First-principles data

Calculations on the reaction Ru(hfac)2(CO)2(g) + 8 chd(g) → Ru(s) + 9 C6H6(g) + 6 CO(g) + 12 HF(g) (chd: 1,3-cyclohexadiene, hfac: hexafluoroacetylacetonate) with ωB97M-V with measured sublimation enthalpies (remark: this method missed its lab check) yield a reaction enthalpy at 298 K of -4.65 eV.

With HSE06, we obtain for a Be substitutional on Ga next to a Mg substitutional on Ga in gallium(III) nitride (overall spin moment 0 μB when the defect charge is 0, 1 μB when it is -1) (remark: one charge is never the lowest (negative U); the spin is unsure) a mass-weighted displacement ΔQ between the charge states (0/-1) of 5.31 amu^½ Å and a largest displacement of an atom between the charge states (0/-1) of 0.78 Å.

With rev-vdW-DF2//r²SCAN+rVV10, we obtain for the etch step (*O)2SiF2 + HF(g) + H2O(g) → (*O)SiF3 + *OH + H2O(g) (HF breaking the Si-O back bond, with H2O as the proton's relay; once the site has reacted with 1 HF) on (101) α-cristobalite SiO2 bearing 4.9 NH2 groups per nm² (computational cell spanning 1.63 nm² in the surface plane) (remark: r2SCAN+rVV10 missed its lab check on barriers; the surface is metastable, as it has a lower form) an activation barrier (from the adsorbed state) of 1.24 eV, a transition-state energy (relative to the separated reactants) of -0.03 eV and a reverse barrier (from the adsorbed products) of 0.76 eV.

Calculations on a surface O atom (bonded to 3 La, and to C of the adsorbate; 0.3 Å below the adsorbate-free surface's top heavy atom) beside intact adsorbed acetylacetone (enol) on hydroxylated hexagonal La2O3(0001) (10.0 OH/nm²) (θ = 0.83 nm⁻²) with r²SCAN ΔSCF on r²SCAN+rVV10 geometries (remark: its lab check passed, but had no case like this; one of several forms of this termination; the surface is metastable, as it has a lower form; the substrate's O line converged slowly; at best metastable, as a reacted form is lower; a bond of the surface opens; a little less sure, as it converged slowly) yield a core-level O 1s binding-energy shift (relative to the substrate's own line) of 1.86 eV and a final-state (screening) part of the O 1s shift (relative to the substrate's own line) of 0.89 eV.

With rev-vdW-DF2, we obtain for an ordered monolayer of the carboxylic acid C3H6O2 (R-COOH → RCOO* + ½ H2, R = ethyl) on clean Pt(111) single-crystal surface (5 molecules per square nanometre, with 1 in the computational cell) (remark: not checked against measurements) a reaction energy per molecule (from the uncoated surface and the gas, negative if favourable) of -0.45 eV, a reaction energy per area (from the uncoated surface and the gas, negative if favourable) of -2.3 eV/nm² and a work function of the uncoated surface of 5.99 eV.

Calculations on an ordered monolayer of the thiol C6H6S (R-SH → RS* + ½ H2, R = phenyl) on bare CoSi2(111), ending in a Si-Co-Si trilayer (4.1 molecules per nm², 2 per cell) with BEEF-vdW on rev-vdW-DF2 geometries (remark: this kind of calculation missed its lab check; such changes were mostly too negative) yield a change in work function on coating of -1.71 eV.

Calculations on gaseous CuCp (name: (cyclopentadienyl)copper) with binary-encounter-Bethe (BEB) theory on G0W0 levels//ωB97X-D3(BJ) (remark: not checked against measurements) yield an electron-impact ionization rate coefficient (Maxwellian electrons, kT = 2 eV) of 8e-16 m³/s, an electron-impact ionization rate coefficient (Maxwellian electrons, kT = 3 eV) of 4.7e-15 m³/s, an electron-impact ionization rate coefficient (Maxwellian electrons, kT = 5 eV) of 2.4e-14 m³/s and an electron-impact ionization rate coefficient (Maxwellian electrons, kT = 10 eV) of 1.1e-13 m³/s.

Calculations on a Cl atom (in Cl2Ti; bonded to Ti; accepting an H bond from N; one of 2 alike) of the adsorbed product of the step N-TiCl3* + H → N-TiCl2* + HCl (earlier: TiCl4 binds at N-H and loses Cl as HCl) on TiN(111), with a full layer of NH in the places of the next N (coverage 1.08 per nm²) with RPBE ΔSCF on r²SCAN+rVV10 geometries (remark: its lab check passed, but had no case like this; an idealized termination; the product may have lower forms) yield a core-level Cl 2p3/2 binding energy (from the Fermi level, calibrated to one measured line) of 198.32 eV.